crystal; symmetry; method; splitting of the top two valence bands [eV]
cubic Li₄Be₃(PO₄)₃Br; P4̄3n; DFT (r2SCAN); 0.00
orthorhombic La₃YSe₆; Pnnm; r2SCAN+rVV10; 0.10
monoclinic Y₂ZnPdO₆; P2₁/c; DFT (r2SCAN); 0.00
orthorhombic SnO(SeO₃); Ima2; DFT (r2SCAN); 0.00
trigonal DyTmO₂(CN₂); P3m1; DFT (r2SCAN); 0.00
monoclinic LiTl₃Zr₂S₆; C2/m; DFT (r2SCAN); 0.91
FeSi-type RuGe; -; DFT (r2SCAN); 0.14
tetragonal Ba₂Sb₄SiS₁₀; P4₂/mbc; r2SCAN+rVV10; 0.20